Formula; Symmetry; Method; Formation energy per atom [eV atom⁻¹]
LaAuSi2; Cmcm; r2SCAN; -0.7
CsLiNpBr5; P-1; r²SCAN+rVV10; -1.9
KTlMn2Br6; C2/c; r²SCAN+U+rVV10; -1.3
Mn2Th3N6; I4/mmm; r2SCAN; -1.5
C14H12CdN4OS2; C2/c; r²SCAN+rVV10; -0.1
AgMg(CO3)2; P-1; r2SCAN; -1.6
Ca4GeI5; C2/m; r²SCAN+rVV10; -1.5
Ti6IrHg; Pm-3; r2SCAN; -0.4
LuCdSn; I4/mmm; r2SCAN; -0.5
La2MgIn3; Fmmm; r2SCAN; -0.6
BaPbSn2Te4; P2/m; r²SCAN+rVV10; -0.7
NaSrInBr6; P-31c; r²SCAN+rVV10; -1.6
TlPb2PuCl8; Pmmm; r²SCAN+rVV10; -1.7
Tl4BiSc3Te8; R-3m; r²SCAN+rVV10; -0.9
BaCu5In; I-4m2; r2SCAN; 0.0
CaGeIrO5; C2/c; r2SCAN; -1.9
Bi2CuMnO6; C2; r²SCAN+U; -1.4
CaPtGa; Pnma; r2SCAN; -1.0
Ni5Ge; Cmmm; r2SCAN; -0.1
Ba8PN3I4; R-3m; r²SCAN+rVV10; -1.4
Ba2Pt6AlP; R-3m; r2SCAN; -0.9
KPBr4; P21/c; r²SCAN+rVV10; -0.9
ScMnZn17; R3m; r2SCAN; -0.1
Bi2InO4F; C2/m; r2SCAN; -1.7